When orthorhombic barium disilicide is calculated with M05-2X, the theoretical widest gap near the Fermi level is 3.108 eV and the theoretical gap between filled and empty levels is 3.108 eV. In experiments on it, the band gap is 1.3 eV (orthorhombic, BaSi2 type, 300 K, indirect; one of two listed values).